DFT results

Y2Ga2AlInN6 (P1), +0.75% uniaxial strain along [001] | LDA | orientationally averaged effective hole mass (harmonic average) 1.545 m₀ | ΔE vs. the undeformed cell 0.299 meV per atom | uniaxial tensile stress (negative in compression) 1.028 GPa
monoclinic Lu1 O7 Si2 Y1 (C2, #5), under uniaxial strain of +1.6% in the [001] direction, other dimensions fixed | PBEsol | orientationally averaged effective hole mass (harmonic average) 2.793 m₀ | ΔE vs. the undeformed cell 1.775 meV per atom | uniaxial tensile stress (negative in compression) 3.200 GPa
monoclinic Mo1 S3 Se1 W1 (Cm, #8), under biaxial strain of +3% in the (100) plane, other dimensions fixed | LDA (remark: doubtful: the gap is so narrow that the bands may be inverted) | orientationally averaged effective hole mass (harmonic average) 0.633 m₀
monoclinic Al3 Ga1 N4 (Cc, #9) | PBEsol (remark: doubtful) | orientationally averaged effective hole mass (harmonic average) 0.588 m₀
monoclinic Ga3 In2 N8 Sb3 (Pm, #6) | rSCAN (remark: doubtful: the gap is so narrow that the bands may be inverted) | orientationally averaged effective hole mass (harmonic average) 1.559 m₀
Hf4SSe7 (Cm), +1.2% biaxial strain in the (100) plane | LAK | orientationally averaged effective hole mass (harmonic average) 0.461 m₀
HfZrS4 (P-3m1), -1.6% uniaxial strain along [1-100] | LDA | orientationally averaged effective hole mass (harmonic average) 0.587 m₀
trigonal Mg2 S3 Se3 Zn4 (P3m1, #156) | r2SCAN | orientationally averaged effective hole mass (harmonic average) 0.473 m₀
hexagonal Mo1 S4 W1 (P$\bar{6}$m2, #187), +1.2% isotropic strain within the (0001) plane | PBE+D3(BJ) | orientationally averaged effective hole mass (harmonic average) 0.631 m₀ | ΔE vs. the undeformed cell 4.222 meV per atom | average in-plane stress (σ$_{xx}$ + σ$_{yy}$)/2 (tensile > 0) 3.371 GPa
tetragonal Hf1 O6 Pb2 Ti1 (P4mm, #99) | PBE | orientationally averaged effective hole mass (harmonic average) 0.560 m₀
cubic double perovskite Ba$_{2}$YNbO$_{6}$, +1.5% isotropic strain within the (001) plane | PBE (remark: doubtful) | orientationally averaged effective hole mass (harmonic average) 1.438 m₀
cubic H3 Mg3 N1 (Pm$\bar{3}$m, #221) | PBEsol | orientationally averaged effective hole mass (harmonic average) 1.317 m₀ | Voigt–Reuss–Hill shear modulus 72.67 GPa | isotropic Young's modulus in the Voigt–Reuss–Hill (VRH) scheme 169.9 GPa | second-order elastic constant C$_{11}$ 178.9 GPa | second-order elastic constant C$_{12}$ 38.91 GPa
tetragonal O6 Pb2 Sn1 Ti1 (P4/mmm, #123) | PBE+rVV10L (remark: doubtful) | orientationally averaged effective hole mass (harmonic average) 0.489 m₀
SnGe2O6 (C222) | PBE (remark: doubtful) | orientationally averaged effective hole mass (harmonic average) 3.730 m₀
monoclinic Mn2 O7 P2 (P2$_{1}$/c, #14), +1.6% isotropic strain within the (001) plane | LDA (remark: not the ground state) | orientationally averaged effective hole mass (harmonic average) 1.615 m₀ | maximum local spin moment 4.465 Bohr magnetons | ΔE vs. the undeformed cell 2.496 meV per atom | average in-plane stress (σ$_{xx}$ + σ$_{yy}$)/2 (tensile > 0) 2.451 GPa
HfZr3O8 (C222) | PBE (remark: doubtful) | orientationally averaged effective hole mass (harmonic average) 1.193 m₀
BiSbO4 (Cmmm), +1.6% biaxial strain in the (001) plane | rev-vdW-DF2 | orientationally averaged effective hole mass (harmonic average) 0.730 m₀ | ΔE vs. the undeformed cell 5.169 meV per atom | average in-plane stress (σ$_{xx}$ + σ$_{yy}$)/2 (tensile > 0) 3.771 GPa
rhombohedral O3 Sc2 (R3m, #160), uniaxial strain ∥ [11$\bar{2}$0]: +1.2% | PBEsol | orientationally averaged effective hole mass (harmonic average) 0.962 m₀ | ΔE vs. the undeformed cell 0.687 meV per atom | uniaxial tensile stress (negative in compression) 1.588 GPa
orthorhombic Cs1 O1 (Immm, #71), uniaxial strain ∥ [001]: +1% | PBEsol | orientationally averaged effective hole mass (harmonic average) 1.515 m₀ | ΔE vs. the undeformed cell 0.293 meV per atom | uniaxial tensile stress (negative in compression) 0.455 GPa
trigonal S (P3$_{2}$21, #154), -0.75% isotropic strain within the (0001) plane | r2SCAN+D4 | orientationally averaged effective hole mass (harmonic average) 1.439 m₀ | ΔE vs. the undeformed cell 0.314 meV per atom | average in-plane stress (σ$_{xx}$ + σ$_{yy}$)/2 (tensile > 0) -0.188 GPa
trigonal Hf2 O9 Sr3 Ti1 (P$\bar{3}$m1, #164) | PBEsol (remark: doubtful) | orientationally averaged effective hole mass (harmonic average) 1.185 m₀
orthorhombic As6 Ga8 P1 Sb1 (Pmm2, #25), +1% isotropic strain within the (001) plane | PBEsol (remark: doubtful: the gap is so narrow that the bands may be inverted) | orientationally averaged effective hole mass (harmonic average) 0.046 m₀
Sn7ZnO8 (Cm) | rev-vdW-DF2 | orientationally averaged effective hole mass (harmonic average) 2.419 m₀
monoclinic Al1 As6 Ga5 (Cm, #8), +1% isotropic strain within the (001) plane | PBE (remark: doubtful: the gap is so narrow that the bands may be inverted) | orientationally averaged effective hole mass (harmonic average) 0.052 m₀
orthorhombic Hf1 O3 Sr1 (Imma, #74), -3% isotropic strain within the (001) plane | WC (remark: doubtful) | orientationally averaged effective hole mass (harmonic average) 0.666 m₀
trigonal S1 Se7 Sn2 Zr2 (P3m1, #156) | LDA (remark: doubtful: the gap is so narrow that the bands may be inverted) | orientationally averaged effective hole mass (harmonic average) 0.270 m₀
BaSrHf2O6 (R3m), on the lattice of BaSrTi2O6 | rSCAN | orientationally averaged effective hole mass (harmonic average) 1.124 m₀
monoclinic Al3 Ga2 In3 P8 (Cm, #8) | r2SCAN | orientationally averaged effective hole mass (harmonic average) 0.286 m₀
PbFCl-type SrFCl, -2.4% isotropic strain within the (001) plane | PBE (remark: doubtful) | orientationally averaged effective hole mass (harmonic average) 1.612 m₀
ZnSnO2 (P4mm) | r2SCAN+rVV10 | orientationally averaged effective hole mass (harmonic average) 1.228 m₀
monoclinic Cu1 I1 Li2 S3 Te1 (Cm, #8), +1% isotropic strain within the (010) plane | GLLB-SC | orientationally averaged effective hole mass (harmonic average) 0.724 m₀
monoclinic Ge3 O8 Sn1 (P2, #3) | PBEsol (remark: doubtful) | orientationally averaged effective hole mass (harmonic average) 2.115 m₀